DFT results

A-type La2O3, P replacing La by DD-RSH-CAM -> P–O nearest-neighbour bond length for charge +2 1.53 angstrom, off-centre displacement of the P atom at charge +2 0.86 angstrom, P–O nearest-neighbour bond length for charge 0 1.62 angstrom, off-centre displacement of the P atom at charge 0 0.13 angstrom
trigonal YOF, P replacing Y by HSE06 hybrid DFT -> P–O nearest-neighbour bond length for charge +2 1.54 angstrom, off-centre displacement of the P atom at charge +2 0.89 angstrom, P–O nearest-neighbour bond length for charge 0 1.65 angstrom, off-centre displacement of the P atom at charge 0 0.57 angstrom
MgO in Fm-3m, interstitial P by HSE06 hybrid DFT (remark: this charge state isn't settled) -> P–O nearest-neighbour bond length for charge +5 1.53 angstrom, P–O nearest-neighbour bond length for charge +3 1.61 angstrom, P–O nearest-neighbour bond length for charge 0 1.57 angstrom, P–O nearest-neighbour bond length for charge -1 1.64 angstrom
monoclinic WO3 in P21/c, monoclinic, P replacing O, 4e site, 2-fold W coordination, ⟨d⟩ = 1.97 Å by r2SCAN meta-GGA (remark: this charge state isn't settled) -> P–O nearest-neighbour bond length for charge +2 1.64 angstrom, off-centre displacement of the P atom at charge +2 1.58 angstrom